{"compound": "Si", "space_group": "Fd-3m", "system": "interstitial Ga at the perfect 60° dislocation, Burgers vector 1/2⟨110⟩, line along ⟨110⟩, glide plane (111), core structure: glide set, with a 5/7 ring and its core atoms paired along the line, one defect per 15.4 Å of line", "method": "r2SCAN", "remark": "this method missed its lab check; the clean dislocation would itself be charged", "binding energy to the dislocation (positive if they attract, charge +1) [eV]": 1.67}
{"compound": "carborundum (SiC)", "space_group": "F-43m, cubic", "system": "tin on the silicon sublattice at the C-core 90° Shockley partial dislocation, Burgers vector 1/6⟨112⟩, line along ⟨110⟩, glide plane (111), core structure: glide set, with the double-period reconstruction, one defect per 12.3 Å of line", "method": "HSE06 on r2SCAN geometries", "remark": "the same calculation in r2SCAN missed its lab check in Si", "binding energy to the dislocation (positive if they attract, Fermi level 0.55 eV above the valence band) [eV]": 1.00, "binding energy to the dislocation (positive if they attract, Fermi level 2.23 eV above the valence band) [eV]": 1.00}
{"compound": "indium monophosphide (InP)", "space_group": "F-43m, cubic", "system": "substitutional S on the P site at a perfect screw dislocation, Burgers vector 1/2⟨110⟩, line along ⟨110⟩, core structure: glide set, reconstructed with a double period, one defect per 16.7 Å of line", "method": "r2SCAN", "remark": "this method missed its lab check in Si; the core shifts or is rebuilt, so it depends on the defects' spacing", "binding energy to the dislocation (positive if they attract, Fermi level 0.25 eV above the valence band) [eV]": 0.36, "binding energy to the dislocation (positive if they attract, Fermi level 0.93 eV above the valence band) [eV]": 0.59}